First-principles data

SiHCH2CHCH2 on the Ni/Si-terminated NiSi(010) surface (b < a < c setting) | rev-vdW-DF2 | shortest bond from adsorbate C to surface Si 1.92 Å | shortest bond from adsorbate Si to surface Si 2.35 Å | shortest bond from adsorbate Si to surface Ni 2.37 Å | longest C-C bond length within the adsorbate 1.54 Å | C-Si bond length within the adsorbate 1.95 Å | Si-H bond length within the adsorbate 1.50 Å
CH3CH(CH)NCHCNC(CH3)CH3 on the Co/Si-terminated (110) surface of CoSi2 | rev-vdW-DF2 | shortest bond from adsorbate C to surface Si 1.85 Å | shortest bond from adsorbate C to surface Co 2.04 Å | shortest bond from adsorbate N to surface Si 1.83 Å | shortest bond from adsorbate N to surface Co 1.96 Å | longest C-C bond length within the adsorbate 1.53 Å | longest C-N bond length within the adsorbate 1.51 Å